First-principles data

| Crystal | Symmetry | System | Theory | Remark | Result |
|---|---|---|---|---|---|
| SrHfO3 | Imma | uniaxial strain ∥ [100]: +1% | DFT-PBEsol | - | volume 13.5 A^3/atom |
| PbSi6C7 | I-4m2 | - | PET-OMat-S (machine-learned potential) | - | G_VRH 150.4 GPa; Hill Young's modulus E_H 355.1 GPa; elastic stiffness constant C11 425.8 GPa; elastic stiffness constant C12 21.80 GPa; elastic stiffness constant C13 111.2 GPa; elastic stiffness constant C33 326.8 GPa |
| CsLiCoF4 | P4/mmm | - | rVV10 | not the ground state | density of states within about 0.2 eV of the Fermi energy 0.646 states/eV per atom; spin polarisation in the vicinity of the Fermi level -100 %; highest spin moment of any atom 2.506 Bohr magnetons |
| SiWO4 | Cmmm | using the SiGeO4 cell parameters | SevenNet-0 (machine-learned potential) | - | min. optical phonon freq. at Γ (imag. as negative) -200.4 1/cm |